Task: estimate the r²SCAN result for an O atom (bonded to 1 In and 3 Zn; 3.49 Å from the defect) at an O vacancy holding one H (charge -1; as H on metal; the missing O was bonded to 2 In and 2 Zn; nearest metals In at 1.5 Å, In at 2.1 Å, Zn at 2.5 Å, Zn at 2.6 Å and Ga at 3.9 Å) in a-InGaZnO4 (low density, 5.24 g/cc) (remark: such values missed their lab check; a learned potential made the glass; metals trap two of the electrons, and in HSE06 such forms are almost never as stable as charge +1).
Answer: ¹⁷O quadrupole coupling C_Q (eQV_zz/h) 2.98 MHz and quadrupolar asymmetry parameter η_Q 0.75